Computed values

When an O atom (bonded to 1 In, 1 Ga and 2 Zn; 2.54 Å from the defect) at an O vacancy holding two H (charge +2; as one H on metal and a hydroxyl; the missing O was bonded to 2 Ga and 1 Zn; nearest metals Ga at 1.8 Å, Zn at 2.0 Å, Ga at 2.7 Å, Zn at 3.1 Å and Zn at 3.6 Å) in amorphous InGaZnO4 of low density (5.24 g/cm³) is calculated with DFT (r2SCAN) (remark: not checked against measurements; a learned potential made the glass; without the cell's charged background, about 0.2 eV higher per unit of positive charge; with the core hole its sign may differ), the initial-state O 1s core-level shift (CLS) from the mean O binding energy in the defect-free film is 0.65 eV and the initial-state O 1s core-level shift (CLS) from the same atom's binding energy in the pristine structure is 0.53 eV.
When an O atom (bonded to 1 In, 1 Ga and 1 Zn; 3.09 Å from the defect) at an O vacancy holding one H (charge -1; as H on metal; the missing O was bonded to 3 Ga; nearest metals Ga at 1.4 Å, Zn at 2.0 Å, Ga at 2.3 Å, Zn at 3.0 Å and Ga at 3.2 Å) in amorphous In-Ga-Zn oxide (In:Ga:Zn = 1:2:1) is calculated with DFT (r2SCAN) (remark: not checked against measurements; a learned potential made the glass; metals trap two of the electrons, and in HSE06 such forms are almost never as stable as charge +1; without the cell's charged background, about 0.2 eV higher per unit of positive charge; with the core hole its sign may differ), the initial-state O 1s core-level shift (CLS) from the mean O binding energy in the defect-free film is -0.36 eV and the initial-state O 1s core-level shift (CLS) from the same atom's binding energy in the pristine structure is 0.12 eV.
We ran DFT (r2SCAN) on an O atom (bonded to 3 In and 1 Zn; 2.88 Å from the defect) at an O vacancy holding one H (charge +1; as H on metal; the missing O was bonded to 2 In and 2 Ga; nearest metals Ga at 1.8 Å, Ga at 2.1 Å, In at 2.5 Å, In at 2.5 Å and Zn at 3.2 Å) in amorphous InGaZnO_x (In/Ga/Zn molar ratio 4/2/3) (remark: not checked against measurements; a learned potential made the glass; without the cell's charged background, about 0.2 eV higher per unit of positive charge; with the core hole its sign may differ) and found that its initial-state O 1s core-level shift (CLS) from the mean O binding energy in the defect-free film is 0.32 eV and its initial-state O 1s core-level shift (CLS) from the same atom's binding energy in the pristine structure is 0.40 eV.
We ran DFT (r2SCAN) on an O atom (bonded to 2 Ga and 2 Zn; 3.61 Å from the defect) at interstitial H (charge -1; as a hydroxyl; nearest metals Ga at 2.4 Å, Ga at 2.4 Å, Ga at 2.5 Å, In at 2.7 Å and In at 2.9 Å) in amorphous InGaZnO_x (In/Ga/Zn molar ratio 1/4/1) (remark: not checked against measurements; a learned potential made the glass; metals trap two of the electrons, and in HSE06 such forms are almost never as stable as charge +1; includes a lasting rearrangement of the glass; without the cell's charged background, about 0.2 eV higher per unit of positive charge; with the core hole its sign may differ) and found that its initial-state O 1s core-level shift (CLS) from the mean O binding energy in the defect-free film is 0.41 eV and its initial-state O 1s core-level shift (CLS) from the same atom's binding energy in the pristine structure is 0.12 eV.
We ran DFT (r2SCAN) on an O atom (bonded to 3 Ga; 2.69 Å from the defect) at an O vacancy holding one H (charge +1; as H on metal; the missing O was bonded to 2 Ga and 2 Zn; nearest metals Ga at 1.9 Å, Zn at 2.0 Å, Zn at 2.3 Å, Ga at 2.4 Å and Ga at 3.2 Å) in amorphous Ga-Zn oxide (Ga:Zn = 5:1) (remark: not checked against measurements; a learned potential made the glass; without the cell's charged background, about 0.2 eV higher per unit of positive charge; with the core hole its sign may differ) and found that its initial-state O 1s core-level shift (CLS) from the mean O binding energy in the defect-free film is 0.41 eV and its initial-state O 1s core-level shift (CLS) from the same atom's binding energy in the pristine structure is 0.41 eV.
When an O atom (neighbours Ga at 1.85 Å (which has 4 O), Ga at 1.88 Å (4 O), In at 2.12 Å (5 O); 3.12 Å from the defect) at an O vacancy (charge +2; the missing O was bonded to 1 In and 2 Ga; nearest metals Ga at 2.2 Å, In at 2.6 Å, Ga at 3.0 Å, Zn at 3.4 Å and In at 3.5 Å) in amorphous InGaZnO_x (In/Ga/Zn molar ratio 1/3/2) is calculated with DFT (r2SCAN) (remark: not checked against measurements; a learned potential made the glass; includes a lasting rearrangement of the glass; without the cell's charged background, about 0.2 eV higher per unit of positive charge; with the core hole its sign may differ), the initial-state O 1s core-level shift (CLS) from the mean O binding energy in the defect-free film is 0.29 eV and the initial-state O 1s core-level shift (CLS) from the same atom's binding energy in the pristine structure is 0.55 eV.
We ran DFT (r2SCAN) on an O atom (bonded to 2 In, 1 Ga and 1 Zn; 2.91 Å from the defect) at interstitial H (charge -1; as H on metal; nearest metals Zn at 1.7 Å, Zn at 1.8 Å, In at 2.1 Å, In at 3.1 Å and In at 3.3 Å) in amorphous InGaZnO_x (In/Ga/Zn molar ratio 2/1/1) (remark: not checked against measurements; a learned potential made the glass; usually not the lowest form at this charge; without the cell's charged background, about 0.2 eV higher per unit of positive charge; with the core hole its sign may differ) and found that its initial-state O 1s core-level shift (CLS) from the mean O binding energy in the defect-free film is 0.07 eV and its initial-state O 1s core-level shift (CLS) from the same atom's binding energy in the pristine structure is -0.05 eV.
When an O atom (bonded to 3 In and 1 Zn; 3.92 Å from the defect) at interstitial H (charge -1; as H on metal; nearest metals In at 1.9 Å, In at 1.9 Å, Zn at 2.8 Å, Zn at 2.9 Å and In at 3.1 Å) in amorphous oxide of In and Zn in the atomic ratio 5:1 is calculated with DFT (r2SCAN) (remark: not checked against measurements; a learned potential made the glass; usually not the lowest form at this charge; includes a lasting rearrangement of the glass; without the cell's charged background, about 0.2 eV higher per unit of positive charge; with the core hole its sign may differ), the initial-state O 1s core-level shift (CLS) from the mean O binding energy in the defect-free film is 0.01 eV and the initial-state O 1s core-level shift (CLS) from the same atom's binding energy in the pristine structure is 0.14 eV.
When an O atom (bonded to 1 In and 2 Ga; 3.31 Å from the defect) at an O vacancy (charge +2; the missing O was bonded to 1 In and 2 Ga; nearest metals Ga at 1.7 Å, Ga at 1.8 Å, In at 2.1 Å, Ga at 3.0 Å and Ga at 3.2 Å) in amorphous In-Ga oxide (In:Ga = 1:1) is calculated with DFT (r2SCAN) (remark: not checked against measurements; a learned potential made the glass; without the cell's charged background, about 0.2 eV higher per unit of positive charge; with the core hole its sign may differ), the initial-state O 1s core-level shift (CLS) from the mean O binding energy in the defect-free film is 0.12 eV and the initial-state O 1s core-level shift (CLS) from the same atom's binding energy in the pristine structure is 0.03 eV.
We ran DFT (r2SCAN) on an O atom (bonded to 4 Zn; 3.21 Å from the defect) at an O vacancy holding two H (charge 0; as two H on metals; the missing O was bonded to 1 Ga and 2 Zn; nearest metals Zn at 1.8 Å, Zn at 1.9 Å, Ga at 2.4 Å, Zn at 3.3 Å and Ga at 3.3 Å) in amorphous InGaZnO_x (In/Ga/Zn molar ratio 1/1/4) (remark: not checked against measurements; a learned potential made the glass; with the core hole its sign may differ) and found that its initial-state O 1s core-level shift (CLS) from the mean O binding energy in the defect-free film is 0.43 eV and its initial-state O 1s core-level shift (CLS) from the same atom's binding energy in the pristine structure is 0.02 eV.
When an O atom (bonded to 2 In and 1 Ga; 2.61 Å from the defect) at an O vacancy (charge +2; the missing O was bonded to 2 In and 2 Ga; nearest metals In at 2.2 Å, Ga at 2.4 Å, In at 2.5 Å, Ga at 2.6 Å and Ga at 3.4 Å) in amorphous oxide of In and Ga in the atomic ratio 3:1 is calculated with DFT (r2SCAN) (remark: not checked against measurements; a learned potential made the glass; includes a lasting rearrangement of the glass; without the cell's charged background, about 0.2 eV higher per unit of positive charge; with the core hole its sign may differ), the initial-state O 1s core-level shift (CLS) from the mean O binding energy in the defect-free film is -0.22 eV and the initial-state O 1s core-level shift (CLS) from the same atom's binding energy in the pristine structure is -0.06 eV.
We ran DFT (r2SCAN) on an O atom (bonded to 3 In and 1 Ga; 3.11 Å from the defect) at interstitial H (charge -1; as H on metal; nearest metals Ga at 1.5 Å, In at 3.0 Å, In at 3.0 Å, Ga at 3.1 Å and Ga at 3.2 Å) in amorphous oxide of In and Ga in the atomic ratio 1:2 (remark: not checked against measurements; a learned potential made the glass; usually not the lowest form at this charge; without the cell's charged background, about 0.2 eV higher per unit of positive charge; with the core hole its sign may differ) and found that its initial-state O 1s core-level shift (CLS) from the mean O binding energy in the defect-free film is 0.42 eV and its initial-state O 1s core-level shift (CLS) from the same atom's binding energy in the pristine structure is -0.06 eV.
When an O atom (bonded to 1 In, 2 Ga and 1 Zn; 2.50 Å from the defect) at an O vacancy holding two H (charge 0; as two H on metals; the missing O was bonded to 2 In and 1 Zn; nearest metals In at 2.0 Å, Zn at 2.3 Å, In at 2.4 Å, Ga at 2.8 Å and Ga at 3.4 Å) in amorphous In-Ga-Zn oxide (In:Ga:Zn = 3:2:1) is calculated with DFT (r2SCAN) (remark: not checked against measurements; a learned potential made the glass; with the core hole its sign may differ), the initial-state O 1s core-level shift (CLS) from the mean O binding energy in the defect-free film is 0.63 eV and the initial-state O 1s core-level shift (CLS) from the same atom's binding energy in the pristine structure is 0.02 eV.
We ran DFT (r2SCAN) on an O atom (bonded to 3 In; 3.53 Å from the defect) at an O vacancy holding one H (charge -1; as H on metal; the missing O was bonded to 3 In; nearest metals Ga at 1.6 Å, In at 2.1 Å, In at 2.1 Å, In at 2.2 Å and In at 3.9 Å) in amorphous InGaZnO_x (In/Ga/Zn molar ratio 10/1/1) (remark: not checked against measurements; a learned potential made the glass; it may ionize in a larger cell; metals trap two of the electrons, and in HSE06 such forms are almost never as stable as charge +1; without the cell's charged background, about 0.2 eV higher per unit of positive charge; with the core hole its sign may differ) and found that its initial-state O 1s core-level shift (CLS) from the mean O binding energy in the defect-free film is -0.66 eV and its initial-state O 1s core-level shift (CLS) from the same atom's binding energy in the pristine structure is 0.06 eV.
We ran DFT (r2SCAN) on an O atom (bonded to 1 Ga and 3 Zn; 3.64 Å from the defect) at an O vacancy (charge +2; the missing O was bonded to 2 Ga and 2 Zn; nearest metals Ga at 1.8 Å, Zn at 2.3 Å, Zn at 2.6 Å, Ga at 2.6 Å and Zn at 3.0 Å) in amorphous oxide of Ga and Zn in the atomic ratio 2:1 (remark: not checked against measurements; a learned potential made the glass; includes a lasting rearrangement of the glass; without the cell's charged background, about 0.2 eV higher per unit of positive charge; with the core hole its sign may differ) and found that its initial-state O 1s core-level shift (CLS) from the mean O binding energy in the defect-free film is 0.15 eV and its initial-state O 1s core-level shift (CLS) from the same atom's binding energy in the pristine structure is 0.43 eV.
When an O atom (bonded to 2 In and 2 Zn; 3.50 Å from the defect) at an O vacancy holding one H (charge -1; as H on metal; the missing O was bonded to 2 In, 1 Ga and 1 Zn; nearest metals In at 1.5 Å, In at 1.8 Å, In at 2.6 Å, In at 2.8 Å and Ga at 3.4 Å) in amorphous InGaZnO_x (In/Ga/Zn molar ratio 2/3/1) is calculated with DFT (r2SCAN) (remark: not checked against measurements; a learned potential made the glass; metals trap two of the electrons, and in HSE06 such forms are almost never as stable as charge +1; without the cell's charged background, about 0.2 eV higher per unit of positive charge; with the core hole its sign may differ), the initial-state O 1s core-level shift (CLS) from the mean O binding energy in the defect-free film is 0.30 eV and the initial-state O 1s core-level shift (CLS) from the same atom's binding energy in the pristine structure is -0.03 eV.
We ran DFT (r2SCAN) on an O atom (of a hydroxyl; neighbours Ga at 1.88 Å (which has 4 O), Zn at 2.07 Å (5 O), Zn at 2.27 Å (5 O); H at 1.001 Å; 1.0 Å from the defect) at interstitial H (charge +1; as a hydroxyl; nearest metals Ga at 2.2 Å, Zn at 2.4 Å, Zn at 2.5 Å, Zn at 2.6 Å and Ga at 2.7 Å) in amorphous oxide of Ga and Zn in the atomic ratio 1:1 (remark: not checked against measurements; a learned potential made the glass; without the cell's charged background, about 0.2 eV higher per unit of positive charge; with the core hole its sign may differ) and found that its initial-state O 1s core-level shift (CLS) from the mean O binding energy in the defect-free film is 1.33 eV and its initial-state O 1s core-level shift (CLS) from the same atom's binding energy in the pristine structure is 1.67 eV.
When an O atom (bonded to 3 Ga; 3.82 Å from the defect) at an O vacancy (charge +2; the missing O was bonded to 3 Ga; nearest metals Ga at 2.2 Å, Ga at 2.4 Å, Ga at 2.7 Å, Ga at 3.4 Å and Ga at 3.5 Å) in Ga2O3 in the amorphous state is calculated with DFT (r2SCAN) (remark: not checked against measurements; a learned potential made the glass; without the cell's charged background, about 0.2 eV higher per unit of positive charge; with the core hole its sign may differ), the initial-state O 1s core-level shift (CLS) from the mean O binding energy in the defect-free film is 0.03 eV and the initial-state O 1s core-level shift (CLS) from the same atom's binding energy in the pristine structure is 0.04 eV.
When an O atom (bonded to 4 Zn; 3.01 Å from the defect) at an O vacancy (charge 0; the missing O was bonded to 1 Ga and 3 Zn; nearest metals Zn at 1.3 Å, Zn at 1.6 Å, Zn at 1.8 Å, Ga at 2.3 Å and Zn at 3.3 Å) in amorphous Ga-Zn oxide (Ga:Zn = 1:5) is calculated with DFT (r2SCAN) (remark: not checked against measurements; a learned potential made the glass; with the core hole its sign may differ), the initial-state O 1s core-level shift (CLS) from the mean O binding energy in the defect-free film is 0.32 eV and the initial-state O 1s core-level shift (CLS) from the same atom's binding energy in the pristine structure is 0.00 eV.
When an O atom (bonded to 1 In, 1 Ga and 1 Zn; 2.04 Å from the defect) at interstitial H (charge +1; as a hydroxyl; nearest metals Zn at 2.4 Å, Zn at 2.4 Å, In at 2.7 Å, In at 3.4 Å and Ga at 3.5 Å) in amorphous InGaZnO_x (In/Ga/Zn molar ratio 2/2/1) is calculated with DFT (r2SCAN) (remark: not checked against measurements; a learned potential made the glass; without the cell's charged background, about 0.2 eV higher per unit of positive charge; with the core hole its sign may differ), the initial-state O 1s core-level shift (CLS) from the mean O binding energy in the defect-free film is -0.22 eV and the initial-state O 1s core-level shift (CLS) from the same atom's binding energy in the pristine structure is 0.22 eV.
When an O atom (bonded to 3 In; 3.60 Å from the defect) at interstitial H (charge +1; as a hydroxyl; nearest metals In at 2.5 Å, In at 2.6 Å, In at 2.7 Å, In at 2.7 Å and In at 2.7 Å) in In2O3 in the amorphous state is calculated with DFT (r2SCAN) (remark: not checked against measurements; a learned potential made the glass; without the cell's charged background, about 0.2 eV higher per unit of positive charge; with the core hole its sign may differ), the initial-state O 1s core-level shift (CLS) from the mean O binding energy in the defect-free film is -0.34 eV and the initial-state O 1s core-level shift (CLS) from the same atom's binding energy in the pristine structure is 0.06 eV.
We ran DFT (r2SCAN) on an O atom (neighbours Zn at 1.88 Å (which has 3 O), Zn at 2.06 Å (4 O), Zn at 2.06 Å (4 O), In at 2.19 Å (6 O)) in amorphous In-Zn oxide (In:Zn = 1:3) (defect-free, quenched sample 4) (remark: not checked against measurements; a learned potential made the glass) and found that its initial-state O 1s core-level shift (CLS) from the mean O binding energy in the defect-free film is 0.18 eV.
When an O atom (bonded to 3 In and 1 Ga; 2.73 Å from the defect) at an O vacancy holding two H (charge +2; as one H on metal and a hydroxyl; the missing O was bonded to 4 In; nearest metals In at 2.1 Å, In at 2.2 Å, In at 2.3 Å, In at 2.6 Å and In at 3.6 Å) in amorphous oxide of In and Ga in the atomic ratio 2:1 is calculated with DFT (r2SCAN) (remark: not checked against measurements; a learned potential made the glass; without the cell's charged background, about 0.2 eV higher per unit of positive charge; with the core hole its sign may differ), the initial-state O 1s core-level shift (CLS) from the mean O binding energy in the defect-free film is 0.01 eV and the initial-state O 1s core-level shift (CLS) from the same atom's binding energy in the pristine structure is 0.20 eV.
We ran DFT (r2SCAN) on an O atom (bonded to 3 In; to 4 In without the defect; 2.49 Å from the defect) at interstitial H (charge -1; as a hydroxyl; nearest metals Zn at 2.4 Å, Zn at 2.6 Å, In at 2.7 Å, In at 2.7 Å and Zn at 2.8 Å) in amorphous InGaZnO_x (In/Ga/Zn molar ratio 2/1/3) (remark: not checked against measurements; a learned potential made the glass; it may ionize in a larger cell; metals trap two of the electrons, and in HSE06 such forms are almost never as stable as charge +1; includes a lasting rearrangement of the glass; without the cell's charged background, about 0.2 eV higher per unit of positive charge; with the core hole its sign may differ) and found that its initial-state O 1s core-level shift (CLS) from the mean O binding energy in the defect-free film is -0.47 eV and its initial-state O 1s core-level shift (CLS) from the same atom's binding energy in the pristine structure is -0.54 eV.
When an O atom (neighbours Zn at 1.94 Å (which has 4 O), In at 2.01 Å (5 O), In at 2.10 Å (6 O), Zn at 2.19 Å (4 O); 2.2 Å from the defect) at an O vacancy (charge +2; the missing O was bonded to 2 In, 1 Ga and 1 Zn; nearest metals Zn at 2.1 Å, In at 2.4 Å, Ga at 2.5 Å, In at 2.7 Å and Zn at 3.3 Å) in amorphous InGaZnO_x (In/Ga/Zn molar ratio 3/1/1) is calculated with DFT (r2SCAN) (remark: not checked against measurements; a learned potential made the glass; includes a lasting rearrangement of the glass; without the cell's charged background, about 0.2 eV higher per unit of positive charge; with the core hole its sign may differ), the initial-state O 1s core-level shift (CLS) from the mean O binding energy in the defect-free film is 0.34 eV and the initial-state O 1s core-level shift (CLS) from the same atom's binding energy in the pristine structure is 0.67 eV.
We ran DFT (r2SCAN) on an O atom (bonded to 3 In and 1 Zn; 3.79 Å from the defect) at interstitial H (charge +1; as a hydroxyl; nearest metals Zn at 2.4 Å, In at 2.5 Å, Zn at 2.6 Å, In at 2.6 Å and In at 2.7 Å) in amorphous oxide of In and Zn in the atomic ratio 1:1 (remark: not checked against measurements; a learned potential made the glass; without the cell's charged background, about 0.2 eV higher per unit of positive charge; with the core hole its sign may differ) and found that its initial-state O 1s core-level shift (CLS) from the mean O binding energy in the defect-free film is 0.60 eV and its initial-state O 1s core-level shift (CLS) from the same atom's binding energy in the pristine structure is 0.29 eV.
We ran DFT (r2SCAN) on an O atom (bonded to 1 In, 1 Ga and 1 Zn; 2.50 Å from the defect) at interstitial H (charge +1; as a hydroxyl; nearest metals Ga at 2.4 Å, In at 2.4 Å, In at 2.7 Å, Zn at 2.8 Å and Zn at 3.0 Å) in amorphous InGaZnO_x (In/Ga/Zn molar ratio 2/1/2) (remark: not checked against measurements; a learned potential made the glass; without the cell's charged background, about 0.2 eV higher per unit of positive charge; with the core hole its sign may differ) and found that its initial-state O 1s core-level shift (CLS) from the mean O binding energy in the defect-free film is -0.35 eV and its initial-state O 1s core-level shift (CLS) from the same atom's binding energy in the pristine structure is -0.01 eV.